Calculated properties

- indium gallium aluminum antimonide (InGa$_{2}$Al$_{3}$Sb$_{6}$) (Pm), point defect Tl$_{Ga}$ (site 1 of 2), 1 out of 8: MACE-MPA-0+D3(BJ) (machine-learned potential) ΔE$_{sub}$ 0.70 eV
- rubidium vanadium selenide (Rb$_{2}$VSe$_{5}$) (C2), (001)-oriented surface, 4.9 Å slab: r2SCAN (remark: not the ground state) calculated bandgap energy 1.32 eV
- CuCdGaS3 (Cm): WC (remark: doubtful: it includes the strain energy of another functional's geometry) heat of formation -0.59 eV per atom
- intermetallic LaAg$_{6}$Al$_{2}$ (P4/mmm): PBEsol D(E) averaged from about 0.4 eV below to about 0.4 eV above E$_{F}$ 0.440 states/eV per atom
- intermetallic TaNb$_{5}$Ir$_{2}$ (P-4m2), point defect V$_{Nb}$ (q = 0) (site 1 of 2), periodic cell with 32 atoms: r2SCAN D(E) averaged from about 0.4 eV below to about 0.4 eV above E$_{F}$ 0.676 states/eV per atom
- Ba$_{3}$InSb$_{2}$O$_{9}$ (P-3m1): HSE06 D(E) averaged from about 0.4 eV below to about 0.4 eV above E$_{F}$ 0.046 states/eV per atom, G$_{H}$ 83.40 GPa, Hill-averaged Young's modulus 209.6 GPa, C11 255.3 GPa, C12 88.79 GPa, C13 88.05 GPa
- intermetallic IrAg$_{2}$CuAl$_{4}$ (P3m1), (11-20)-oriented surface, 4.2 Å slab: LDA (remark: doubtful: it includes the strain energy of another functional's geometry) γ$_{surf}$ 1.60 J/m2
- Y7Pd2Se2 (Imm2): r2SCAN calculated bandgap energy 0.00 eV
- intermetallic Hf$_{5}$Zn (Cmmm): HISS D(E) averaged from about 0.2 eV below to about 0.2 eV above E$_{F}$ 0.638 states/eV per atom
- Mo$_{3}$S$_{5}$Se (P3m1), point defect Mo$_{S}$ (q = 0) (site 3 of 5), 36-atom host supercell, chemical potentials taken from the elemental phases: r²SCAN+rVV10 formation energy E$_{f}$ 5.19 eV
- tantalum vanadium chromium carbide (TaVCrC$_{2}$) (R3m), point defect Si$_{C}$ (next to 3 Ta and 3 V), 1 out of 14: r2SCAN ΔE$_{sub}$ 3.72 eV
- intermetallic SrPd$_{4}$Bi$_{2}$, (001) film, thickness: approx. 11 Å, indexing: ordered cell, substitution: As for outermost Bi: HSE03 calculated bandgap energy 0.00 eV
- Ni2Pt2Al5Si3 (Fmm2): r2SCAN heat of formation -0.68 eV per atom
- Ta4WC2N3 (P3m1), neutral C interstitial, 40-atom cell, from the pure elements: MACE-MPA-0 (machine-learned potential) formation energy E$_{f}$ 2.93 eV
- cadmium zinc selenide (Cd$_{3}$Zn$_{2}$Se$_{5}$) (Cm): r²SCAN+D3(BJ)-ATM mean atomic volume 25.9 A^3/atom
- intermetallic Mg$_{2}$Y$_{3}$Au$_{3}$Zn (Amm2): PBEsol (remark: without LO-TO splitting) top zone-centre optical mode 265 1/cm